Zn<sub>2</sub>SnO<sub>4</sub>(010) (Imma) [spinel (110)] on As<sub>2</sub>Se<sub>3</sub>(010) (P2<sub>1</sub>/c) by r2SCAN+rVV10 with HSE06 band edges => valence band offset E<sub>v</sub>(Zn<sub>2</sub>SnO<sub>4</sub>) − E<sub>v</sub>(As<sub>2</sub>Se<sub>3</sub>) -1.62 eV, conduction band offset E<sub>c</sub>(Zn<sub>2</sub>SnO<sub>4</sub>) − E<sub>c</sub>(As<sub>2</sub>Se<sub>3</sub>) -0.767 eV
Ga1 Tb3 Zn2 in P-3m1 by r2SCAN => shear modulus of elasticity 38 GPa, Young's modulus 96 GPa
Sr0.5Ca0.5SnO3/AgTaO3 on SrTiO3(001) by a dielectric-dependent hybrid + spin-orbit coupling => valence band offset E<sub>v</sub>(Sr<sub>0.5</sub>Ca<sub>0.5</sub>SnO<sub>3</sub>) − E<sub>v</sub>(AgTaO<sub>3</sub>) -1.29 eV, calculated E<sub>g</sub>(Sr<sub>0.5</sub>Ca<sub>0.5</sub>SnO<sub>3</sub>) 5.00 eV, calculated E<sub>g</sub>(AgTaO<sub>3</sub>) 3.28 eV
V<sub>2</sub>AlC(0001) (P6<sub>3</sub>/mmc) on GaN(11-20) (P6<sub>3</sub>mc) by r2SCAN+rVV10 => smallest cross-interface atomic separation 2.18 Å, dipole potential step across the interface 1.20 eV
CaSO<sub>4</sub>(100) (Cmcm) on BiPO<sub>4</sub>(0001) (P3<sub>1</sub>21), fit 3 by r2SCAN+rVV10 with HSE06 band edges => valence band offset E<sub>v</sub>(CaSO<sub>4</sub>) − E<sub>v</sub>(BiPO<sub>4</sub>) -0.189 eV, conduction band offset E<sub>c</sub>(CaSO<sub>4</sub>) − E<sub>c</sub>(BiPO<sub>4</sub>) 2.94 eV
Fm-3m Cu(111) on Pm-3m TiTc(111) by r2SCAN+rVV10 => work of separation 3.52 J/m2, smallest cross-interface atomic separation 2.42 Å, V<sub>CPD</sub> 0.558 eV
LaCu<sub>2</sub>(10-11) (P6/mmm)/MgO(100) (Fm-3m) stack, fit 2 by r2SCAN+rVV10 with HSE06 band edges (remark: this method failed a lab check: a barrier's change between two metals on one substrate) => Schottky barrier Φ<sub>n</sub> 2.53 eV, Schottky barrier Φ<sub>p</sub> 4.17 eV
β-Ga<sub>1.75</sub>Al<sub>0.25</sub>O<sub>3</sub>–β-Al<sub>1.25</sub>In<sub>0.25</sub>Ga<sub>0.5</sub>O<sub>3</sub> heterointerface, strained to β-Ga<sub>2</sub>O<sub>3</sub> (−201) by a dielectric-dependent hybrid + spin-orbit coupling (remark: this method failed a lab check: barrier for holes) => valence band offset E<sub>v</sub>(β-Ga1.75Al0.25O3) − E<sub>v</sub>(β-Al1.25In0.25Ga0.5O3) 0.0950 eV
NaF(100) (Fm-3m) on AgGaS<sub>2</sub>(110) (I-42d) by r2SCAN+rVV10 => work of separation 0.276 J/m2, smallest cross-interface atomic separation 1.89 Å, dipole potential step across the interface -1.65 eV
Fm-3m CaF2(111) on F-43m GaAs(111)B, fit 2 by r2SCAN+rVV10 => work of separation 0.545 J/m2, smallest cross-interface atomic separation 1.88 Å, dipole potential step across the interface -0.562 eV
ZnCr<sub>2</sub>O<sub>4</sub>(111) (Fd-3m) on MoSe<sub>2</sub>(0001) (P6<sub>3</sub>/mmc) by r2SCAN+rVV10 with HSE06 band edges => valence band offset E<sub>v</sub>(ZnCr<sub>2</sub>O<sub>4</sub>) − E<sub>v</sub>(MoSe<sub>2</sub>) -1.31 eV, conduction band offset E<sub>c</sub>(ZnCr<sub>2</sub>O<sub>4</sub>) − E<sub>c</sub>(MoSe<sub>2</sub>) 1.55 eV
GaAs0.875Sb0.125/In0.5Ga0.5P0.75Sb0.25 on GaAs(001) by HSE06 + spin-orbit coupling => conduction band offset E<sub>c</sub>(In<sub>0.5</sub>Ga<sub>0.5</sub>P<sub>0.75</sub>Sb<sub>0.25</sub>) − E<sub>c</sub>(GaAs<sub>0.875</sub>Sb<sub>0.125</sub>) 0.147 eV, valence band offset E<sub>v</sub>(GaAs<sub>0.875</sub>Sb<sub>0.125</sub>) − E<sub>v</sub>(In<sub>0.5</sub>Ga<sub>0.5</sub>P<sub>0.75</sub>Sb<sub>0.25</sub>) -0.0165 eV, calculated E<sub>g</sub>(GaAs<sub>0.875</sub>Sb<sub>0.125</sub>) 1.06 eV, calculated E<sub>g</sub>(In<sub>0.5</sub>Ga<sub>0.5</sub>P<sub>0.75</sub>Sb<sub>0.25</sub>) 1.19 eV
WS<sub>2</sub>/MoTe<sub>2</sub> bilayer by HSE06 with r2SCAN's spin-orbit shift => calculated E<sub>g</sub>(MoTe<sub>2</sub>) 1.37 eV, calculated E<sub>g</sub>(WS<sub>2</sub>) 2.04 eV
BaF<sub>2</sub>(110) (Fm-3m) on As<sub>2</sub>Se<sub>3</sub>(010) (P2<sub>1</sub>/c) by r2SCAN+rVV10 => work of separation 0.374 J/m2, smallest cross-interface atomic separation 2.86 Å, dipole potential step across the interface -0.701 eV
interface between gold and rhodium by r2SCAN => specific interface energy σ<sub>int</sub> 0.715 J/m2, work of separation W<sub>sep</sub> 2.43 J/m2
Pm-3m HfRu(100) on Pm-3m BaSnO3(100), fit 2 by r2SCAN+rVV10 => smallest cross-interface atomic separation 2.00 Å, dipole potential step across the interface 1.28 eV
Ir(111) (Fm-3m) on InN(0001)A (P6<sub>3</sub>mc) by r2SCAN+rVV10 => smallest cross-interface atomic separation 1.95 Å, dipole potential step across the interface 0.707 eV
Cd3GeO5 in P4/nmm by an estimate of the branch point (r2SCAN) => charge neutrality level (CNL) measured from the top of the valence band 2.21 eV
In(001) (I4/mmm) on CuI(100) (F-43m), fit 4 by r2SCAN+rVV10 (remark: this method failed a lab check: work of separation) => work of separation 0.545 J/m2
In0.4375Ga0.5625As/In0.3125Al0.5625Ga0.125As on In0.25Ga0.75As(001) by HSE06 + spin-orbit coupling => conduction band offset E<sub>c</sub>(In<sub>0.3125</sub>Al<sub>0.5625</sub>Ga<sub>0.125</sub>As) − E<sub>c</sub>(In<sub>0.4375</sub>Ga<sub>0.5625</sub>As) 0.603 eV, valence band offset E<sub>v</sub>(In<sub>0.4375</sub>Ga<sub>0.5625</sub>As) − E<sub>v</sub>(In<sub>0.3125</sub>Al<sub>0.5625</sub>Ga<sub>0.125</sub>As) 0.327 eV, calculated E<sub>g</sub>(In<sub>0.4375</sub>Ga<sub>0.5625</sub>As) 0.747 eV, calculated E<sub>g</sub>(In<sub>0.3125</sub>Al<sub>0.5625</sub>Ga<sub>0.125</sub>As) 1.68 eV
ZnSe(110) (F-43m) on SiS<sub>2</sub>(010) (Ibam), fit 4 by r2SCAN+rVV10 => work of separation 0.201 J/m2, smallest cross-interface atomic separation 3.06 Å, dipole potential step across the interface 0.283 eV
NbSi<sub>2</sub>(10-11) (P6<sub>2</sub>22) on AlN(10-10) (P6<sub>3</sub>mc) by r2SCAN+rVV10 (remark: this method failed a lab check: work of separation) => work of separation 2.05 J/m2
Fm-3m RbBr(110) on I4/mmm Rb2HgO2(001) by r2SCAN+rVV10 => work of separation 0.241 J/m2, smallest cross-interface atomic separation 2.86 Å, dipole potential step across the interface 1.11 eV
BiGaO3/NaSbO3 on Ba0.5Sr0.5TiO3(001) by a dielectric-dependent hybrid + spin-orbit coupling (remark: this method failed a lab check: barrier for electrons) => conduction band offset E<sub>c</sub>(NaSbO<sub>3</sub>) − E<sub>c</sub>(BiGaO<sub>3</sub>) -1.66 eV
NiGe(101) (Pnma)/CdF<sub>2</sub>(111) (Fm-3m) stack by r2SCAN+rVV10 with HSE06 band edges (remark: this method failed a lab check: a barrier's change between two metals on one substrate) => Schottky barrier Φ<sub>n</sub> 0.427 eV, Schottky barrier Φ<sub>p</sub> 4.80 eV
V5B6 in Pmma, (113) surface by r2SCAN => work function Φ 4.7 eV
P4/nmm BiOI(001) on Pm-3m BaSnO3(100) by r2SCAN+rVV10 => work of separation 0.382 J/m2, smallest cross-interface atomic separation 3.24 Å, dipole potential step across the interface -0.754 eV
P63mc PbI2(0001) [4H polytype] on P63/mmc WS2(0001) by r2SCAN+rVV10 => work of separation 0.207 J/m2, smallest cross-interface atomic separation 3.66 Å, dipole potential step across the interface -0.0350 eV
Li4TeO5 in P-1 by r2SCAN => ΔH<sub>f</sub> -1.9 eV atom⁻¹
O8 Sr2 Tl3 Y1 in P2<sub>1</sub>/m by r2SCAN => density ρ 8.06 g/cm^3, decomposition energy (negative if stable) 11 meV/atom, E<sub>coh</sub> 4.63 eV atom⁻¹
Au(111) (Fm-3m) on Mg<sub>3</sub>Nb<sub>6</sub>O<sub>11</sub>(0001) (P-3m1) by r2SCAN+rVV10 => smallest cross-interface atomic separation 2.71 Å, dipole potential step across the interface 1.77 eV
P63/mmc Zr3Al3C5(0001) on F-43m BAs(111)B by r2SCAN+rVV10 (remark: this method failed a lab check: work of separation) => work of separation 2.73 J/m2